Calculated properties

P-4m2 phase of GaAlAs2 in which beryllium substitutes for 12.5% of the gallium atoms (1.4×10²¹ dopants per cm³), ordered alloy, neutral dopants in a periodic supercell, undoped r2SCAN lattice parameters, without SOC / TASK on r2SCAN geometries (remark: the same calculation in HSE06 missed its lab check) / rigid-band optical mass of the undoped host at the same hole density: 0.503 m0 / rigid-band unscreened plasma energy of the pristine host at equal hole density: 1.94 eV
F-43m BP with [Ge_B] = 1.3×10²¹ cm⁻³ (3.12% of B sites), neutral dopants in a periodic supercell, undoped r2SCAN lattice parameters, without SOC / LAK on r2SCAN geometries (remark: the same calculation in HSE06 missed its lab check) / optical effective mass of the undoped host in the rigid-band approximation at the same electron concentration: 0.416 m0 / bare plasma energy for the same number of electrons in the rigid bands of the undoped host: 2.11 eV
Cl-doped 2H-MoSe2 (P63/mmc) with 2.08% of Se sites substituted (6.7×10²⁰ cm⁻³), bulk layered material, dopants in the neutral charge state, periodically repeated, pristine-host r2SCAN+rVV10 cell, 3m point symmetry at the dopant site, without SOC / HSE06 on r2SCAN+rVV10 geometries (remark: this method missed its lab check; another form is close in energy, and other methods may prefer it) / optical effective mass of the undoped host in the rigid-band approximation at the same electron concentration: 0.623 m0 / bare plasma energy for the same number of electrons in the rigid bands of the undoped host: 1.22 eV
F-doped α-Ga2O3 (R-3c) with 4.17% of the O sites substituted (2.6×10²¹ cm⁻³), neutral dopants in a periodic supercell, undoped r2SCAN lattice parameters, without SOC / TASK on r2SCAN geometries (remark: the same calculation in HSE06 missed its lab check) / optical effective mass of the undoped host in the rigid-band approximation at the same electron concentration: 0.539 m0 / bare plasma energy for the same number of electrons in the rigid bands of the undoped host: 2.57 eV